First-principles data

According to HSE06 hybrid DFT, LaNi (space group Cmcm, orthorhombic) (r2SCAN-relaxed structure, a < c < b) has a Sharvin conductance per unit area through the (111) plane of 0.674 ×10¹⁵ S/m².

According to LAK, bcc columbium (remark: not checked against measurements) has a Sharvin conductance per unit area through the (001) plane of 1.91 ×10¹⁵ S/m², a Sharvin conductance per unit area through the (110) plane of 1.84 ×10¹⁵ S/m², a Sharvin conductance per unit area through the (111) plane of 1.85 ×10¹⁵ S/m² and a direction-averaged specific Sharvin conductance of 1.87 ×10¹⁵ S/m².

At the LAK level, Heusler ScNi2In (remark: not checked against measurements) shows a Sharvin conductance per unit area through the (001) plane of 0.719 ×10¹⁵ S/m², a Sharvin conductance per unit area through the (110) plane of 0.814 ×10¹⁵ S/m², a Sharvin conductance per unit area through the (111) plane of 0.878 ×10¹⁵ S/m² and a direction-averaged specific Sharvin conductance of 0.810 ×10¹⁵ S/m².

According to r²SCAN with spin–orbit coupling, Au3In (space group Pmmn) (r2SCAN structure, axes a < c < b) has a Sharvin conductance per unit area through the (001) plane of 0.691 ×10¹⁵ S/m², a Sharvin conductance per unit area through the (100) plane of 0.798 ×10¹⁵ S/m², a Sharvin conductance per unit area through the (010) plane of 0.758 ×10¹⁵ S/m², a Sharvin conductance per unit area through the (110) plane of 0.803 ×10¹⁵ S/m², a Sharvin conductance per unit area through the (101) plane of 0.778 ×10¹⁵ S/m² and a Sharvin conductance per unit area through the (011) plane of 0.731 ×10¹⁵ S/m².

According to HSE06 hybrid DFT, Pt3Ga7 (space group Im-3m) (r2SCAN structure) has a Sharvin conductance per unit area through the (001) plane of 0.446 ×10¹⁵ S/m², a Sharvin conductance per unit area through the (110) plane of 0.413 ×10¹⁵ S/m² and a Sharvin conductance per unit area through the (111) plane of 0.419 ×10¹⁵ S/m².

At the LAK level, Sc6Pb5 (space group Ibam) (r2SCAN structure, axes c < a < b) shows a Sharvin conductance per unit area through the (111) plane of 0.179 ×10¹⁵ S/m².

According to LAK, PdAsSe (space group P213) (r2SCAN structure) has a Sharvin conductance per unit area through the (001) plane of 0.397 ×10¹⁵ S/m², a Sharvin conductance per unit area through the (110) plane of 0.394 ×10¹⁵ S/m² and a Sharvin conductance per unit area through the (111) plane of 0.407 ×10¹⁵ S/m².

According to r2SCAN meta-GGA, LuRh (space group Pm-3m, cubic) (r²SCAN geometry) has a Sharvin conductance per unit area through the (001) plane of 0.470 ×10¹⁵ S/m², a Sharvin conductance per unit area through the (110) plane of 0.506 ×10¹⁵ S/m² and a Sharvin conductance per unit area through the (111) plane of 0.522 ×10¹⁵ S/m².

At the r2SCAN meta-GGA level, Ca2Pd3Ge (space group R-3m, rhombohedral) (remark: not checked against measurements) shows a Sharvin conductance per unit area through the (0001) plane of 0.455 ×10¹⁵ S/m², a Sharvin conductance per unit area through the (10-10) plane of 0.302 ×10¹⁵ S/m², a Sharvin conductance per unit area through the (11-20) plane of 0.305 ×10¹⁵ S/m², a Sharvin conductance per unit area through the (10-11) plane of 0.321 ×10¹⁵ S/m² and a direction-averaged specific Sharvin conductance of 0.365 ×10¹⁵ S/m².

According to r²SCAN with spin–orbit coupling, YPd2Si2 (space group I4/mmm, tetragonal) (remark: not checked against measurements) has a Sharvin conductance per unit area through the (001) plane of 0.816 ×10¹⁵ S/m², a Sharvin conductance per unit area through the (100) plane of 0.557 ×10¹⁵ S/m², a Sharvin conductance per unit area through the (110) plane of 0.543 ×10¹⁵ S/m², a Sharvin conductance per unit area through the (101) plane of 0.619 ×10¹⁵ S/m², a Sharvin conductance per unit area through the (111) plane of 0.568 ×10¹⁵ S/m² and a direction-averaged specific Sharvin conductance of 0.661 ×10¹⁵ S/m².

At the r²SCAN with spin–orbit coupling level, Ru3Sn7 (space group Im-3m, cubic) (r²SCAN geometry) shows a Sharvin conductance per unit area through the (001) plane of 0.268 ×10¹⁵ S/m², a Sharvin conductance per unit area through the (110) plane of 0.264 ×10¹⁵ S/m² and a Sharvin conductance per unit area through the (111) plane of 0.268 ×10¹⁵ S/m².

According to HSE06 hybrid DFT, C49 zirconium disilicide (r²SCAN geometry, c < a < b setting) has a Sharvin conductance per unit area through the (111) plane of 0.341 ×10¹⁵ S/m².